Q: What does r2SCAN+rVV10 give for Si dangling bond back-bonded to two N and one O near the Si₂N₂O/Si(001) interface (3.5 Å into the amorphous Si2N2O from interface 1, total charge 0, reaction: Si• + HF → Si-F + H) (remark: one path at one site in one model; the released atom ends up bonded, not free; an end point may not be fully relaxed; not checked against measurements)?
A: The EIS relative to neutral DB + HF(g) is -0.29 eV, the energy at the top of the minimum-energy path relative to the unreacted neutral dangling bond and isolated HF is 0.62 eV, the energy change from the isolated neutral dangling bond and gaseous HF to the final state is -0.90 eV and the ΔE of reaction, isolated reactants to isolated products is -0.83 eV.

Q: What does LC-ωPBE give for a Si dangling bond (backed by three O) near the interface of SiO2 on Si(110) (4.3 Å into the amorphous SiO2 from interface 2, total charge 0, reaction: Si• + HF → Si-F + H) (remark: one path at one site in one model; the released atom ends up bonded, not free; may include a change elsewhere in the stack; the reactants have a lower arrangement; not checked against measurements)?
A: The EIS relative to neutral DB + HF(g) is 0.25 eV.

Q: What does r2SCAN+rVV10 give for a threefold-coordinated Si atom (Si_3≡Si•) near the interface of HfO₂/SiO₂ on Si(001) (0.6 Å into the Si from interface 4, the lower (001) face of Si against SiO2, total charge 0, reaction: Si• + HF → Si-F + H) (remark: one path at one site in one model; the released atom ends up bonded, not free; the reactants have a lower arrangement; not checked against measurements)?
A: The EIS relative to neutral DB + HF(g) is -0.38 eV.

Task: estimate the HISS result for a Si dangling bond (backed by three Si, a centre of the Pb family) near the interface of Si₄O₅N₂ on (001)-oriented Si (0.9 Å into the Si from interface 1, total charge 0, reaction: Si• + HF → Si-F + H) (remark: one path at one site in one model; the released atom ends up bonded, not free; an end point may not be fully relaxed; the path dips below its start; not checked against measurements).
Answer: EIS relative to neutral DB + HF(g) 0.73 eV

Q: What does RPBE give for a dangling bond of N3≡Si• type near the Si₃N₄ interface with both polar faces of Al₀.₂₅Ga₀.₇₅N (1.0 Å into the amorphous Si3N4 from interface 2, the N face, (000-1), of Al0.25Ga0.75N against Si3N4, total charge 0, reaction: Si• + HF → Si-F + H) (remark: one path at one site in one model; the released atom ends up bonded, not free; the start was held apart, and is no minimum; not checked against measurements)?
A: The EIS relative to neutral DB + HF(g) is 0.03 eV.

Task: estimate the DFT (r2SCAN) result for a Si dangling bond with mixed back-bonding (two C, one N) near nitrided-SiO2-covered 4H-SiC(11-20) (0.6 Å into the 4H-SiC from interface 2, total charge 0, reaction: Si• + HF → Si-F + H) (remark: one path at one site in one model; not checked against measurements).
Answer: EIS relative to neutral DB + HF(g) 0.24 eV, energy at the top of the minimum-energy path relative to the unreacted neutral dangling bond and isolated HF 0.97 eV, energy change from the isolated neutral dangling bond and gaseous HF to the final state -0.67 eV and ΔE of reaction, isolated reactants to isolated products -0.65 eV

Task: estimate the LC-ωPBE result for a Si DB (SiO2≡Si•) near the SiO₂/strained Si₀.₇₅Ge₀.₂₅(110) interface (Si₀.₇₅Ge₀.₂₅ lattice-matched to Si) (1.4 Å into the amorphous SiO2 from interface 1, total charge 0, reaction: Si• + HF → Si-F + H) (remark: one path at one site in one model; not checked against measurements).
Answer: EIS relative to neutral DB + HF(g) 0.39 eV, energy at the top of the minimum-energy path relative to the unreacted neutral dangling bond and isolated HF 1.20 eV, energy change from the isolated neutral dangling bond and gaseous HF to the final state -0.68 eV and ΔE of reaction, isolated reactants to isolated products -0.74 eV

Task: estimate the DFT (r2SCAN) result for a gallium dangling bond back-bonded to three nitrogen atoms near the interface of Al₂SiO₅ with the (0001) surface of GaN (0.9 Å into the GaN from interface 1, the Ga face, (0001), of GaN against Al2SiO5, total charge 0, reaction: Ga• + HF → Ga-F + H) (remark: one path at one site in one model; the start is hardly a minimum; not checked against measurements).
Answer: EIS relative to neutral DB + HF(g) 1.14 eV